Simulation summary

[DFT (LDA)] perovskite SrZrO3 with 2 Na for Sr and 1 O vacancy in 8 formula units, lowest arrangement found, stress-free, space group Pm, pseudocubic axes a ≤ b ≤ c (remark: not checked against measurements; the cell is polar, so this may be a frozen ferroelectric's response; includes local shifts around the defects): ionic polarization P_ion (nominal charges) = 7.4 μC cm⁻²
[r²SCAN+rVV10] rutile TiO2 supercell (16 formula units) with 1 Gd substituting for Ti and 1 F for O, lowest arrangement found, stress-free, space group Cm, the ideal rutile cell's axes a ≤ b (remark: not checked against measurements; the rutile cell can't hold a distortion that may lower it; the cell is polar, so this may be a frozen ferroelectric's response; undoped rutile TiO2 comes out much too soft; includes local shifts around the defects): ionic polarization P_ion (nominal charges) = 8.6 μC cm⁻²
[DFT (PBEsol)] SrZrO3 (perovskite, 8 f.u.) with Bi-for-Sr substitution (×2) and Sr vacancy (×1), lowest arrangement found, stress-free, space group Pm, pseudocubic axes a ≤ b ≤ c (remark: not checked against measurements; the cell is polar, so this may be a frozen ferroelectric's response; includes local shifts around the defects): ionic polarization P_ion (nominal charges) = 10.4 μC cm⁻²
[DFT (LDA)] rutile TiO2 with 2 Sc for Ti and 1 O vacancy in 8 formula units, lowest arrangement found, (110) film clamped to the lattice of MoO2, space group Cm, the ideal rutile cell's axes a ≤ b (remark: not checked against measurements; for one orientation of the dopants; the film keeps a shear from its dopants' order; undoped rutile TiO2 comes out much too soft; includes local shifts around the defects): ionic polarization P_ion (nominal charges) = 3.5 μC cm⁻²
[DFT (PBEsol)] 8-formula-unit KTaO3 perovskite supercell with 2 Nb substituted for Ta, one quasi-random cell, stress-free, space group Cm, pseudocubic axes a ≤ b ≤ c (remark: not checked against measurements; functionals disagree on how polar it is; the cell is polar, so this may be a frozen ferroelectric's response; the soft mode is very sensitive to the pseudopotentials; includes local shifts around the defects): ionic polarization P_ion (nominal charges) = 8.9 μC cm⁻²
[r²SCAN+rVV10] SrZrO3 (perovskite, 8 f.u.) with Zr-for-Sr substitution (×1) and Sr vacancy (×1), lowest arrangement found, stress-free, space group Pmm2, pseudocubic axes a ≤ b ≤ c (remark: not checked against measurements; the cell is polar, so this may be a frozen ferroelectric's response; includes local shifts around the defects): ionic polarization P_ion (nominal charges) = 12.0 μC cm⁻²
[r²SCAN+rVV10] BaTiO3–CaTiO3 perovskite superlattice with (110) orientation, 1 and 1 cation planes in turn, stress-free, space group Amm2, pseudocubic axes a ≤ b (remark: not checked against measurements; functionals give different forms of the perovskite cell; the cell is polar, so this may be a frozen ferroelectric's response): ionic polarization P_ion (nominal charges) = 53.1 μC cm⁻²
[DFT (LDA)] perovskite-type CaTiO3 in which bismuth replaces 1 of the calcium atoms and scandium replaces 1 of the titanium atoms in 8 formula units, one quasi-random cell, stress-free, space group P1, pseudocubic axes a ≤ b ≤ c (remark: not checked against measurements; the perovskite cell's tilts and polarity may come from its cation order; functionals disagree on how polar it is; the cell is polar, so this may be a frozen ferroelectric's response; includes local shifts around the defects): ionic polarization P_ion (nominal charges) = 6.4 μC cm⁻²
[r²SCAN+rVV10] BaTiO3–BaSnO3 perovskite superlattice with (110) orientation, 3 and 1 cation planes in turn, stress-free, space group Pmm2, pseudocubic axes a ≤ b (remark: not checked against measurements; the cell is polar, so this may be a frozen ferroelectric's response): ionic polarization P_ion (nominal charges) = 17.6 μC cm⁻²
[DFT (LDA)] perovskite-type SrTiO3 in which neodymium replaces 3 of the strontium atoms and aluminum replaces 3 of the titanium atoms in 8 formula units, one quasi-random cell, stress-free, space group P1, pseudocubic axes a ≤ b ≤ c (remark: not checked against measurements; the cell is polar, so this may be a frozen ferroelectric's response; omits the quantum motion that keeps real SrTiO3 non-polar; includes local shifts around the defects): ionic polarization P_ion (nominal charges) = 2.7 μC cm⁻²
[r²SCAN+rVV10] perovskite BaZrO3 with 1 In for Zr and 1 F for O in 8 formula units, lowest arrangement found, stress-free, space group Pm, pseudocubic axes a ≤ b ≤ c (remark: not checked against measurements; the cell is polar, so this may be a frozen ferroelectric's response; its symmetry isn't settled; includes local shifts around the defects): ionic polarization P_ion (nominal charges) = 1.7 μC cm⁻²
[r²SCAN+rVV10] perovskite-type BaTiO3 in which sodium replaces 1 of the barium atoms and niobium replaces 1 of the titanium atoms in 8 formula units, one quasi-random cell, stress-free, space group R3m, pseudocubic axes a ≤ b ≤ c (remark: not checked against measurements; the cell is polar, so this may be a frozen ferroelectric's response; includes local shifts around the defects): ionic polarization P_ion (nominal charges) = 21.5 μC cm⁻²
[r²SCAN+rVV10] anatase-phase TiO2 in which 1 Be and 2 Sb replace Ti atoms in a cell of 16 formula units, lowest arrangement found, stress-free, space group P1, the ideal anatase cell's axes a ≤ b (remark: not checked against measurements; the cell is polar, so this may be a frozen ferroelectric's response; includes local shifts around the defects): ionic polarization P_ion (nominal charges) = 7.9 μC cm⁻²
[r²SCAN+rVV10] perovskite-type BaZrO3 in which scandium replaces 1 of the zirconium atoms and fluorine replaces 1 of the oxygen atoms in 8 formula units, lowest arrangement found, stress-free, space group Pm, pseudocubic axes a ≤ b ≤ c (remark: not checked against measurements; the cell is polar, so this may be a frozen ferroelectric's response; its symmetry isn't settled; includes local shifts around the defects): ionic polarization P_ion (nominal charges) = 1.9 μC cm⁻²